[the Boltzmann equation for a metal (on r2SCAN's electron-phonon coupling, with PBEsol's spin-orbit correction)] HfZr3N4 in P-6m2, No. 187, spin-orbit: if heavy: electron-phonon resistivity ρe-ph at room temperature = 31.02 μΩ-cm, phonon-limited resistivity at room temperature along the most conductive direction (r2SCAN, with any spin-orbit correction) = 18.71 μΩ-cm, maximum-to-minimum directional resistivity ratio from r2SCAN with any spin-orbit coupling correction = 2.47, r2SCAN electron mean free path at room temperature, including any spin-orbit correction = 12.1 nm, electron transport relaxation time τtr at room temperature (Drude model, r2SCAN, incl. any SOC correction) = 20.1 fs, ρ(300 K) for 8 nm × 8 nm wire (r2SCAN, SOC-corrected where applicable) = 32.3 μΩ-cm
[DFT-HSE06] SrLa2WO7 in P21/c, No. 14: average volume per atom = 14.2 Å^3/atom
[DFT-r2SCAN] Y3Ga3Al2SnO14(10-12) in P321, No. 150: surface energy γ = 1.77 J/m^2
[r2SCAN+U] Li3CrV2O6 in C2/m: average volume per atom = 8.9 Å^3/atom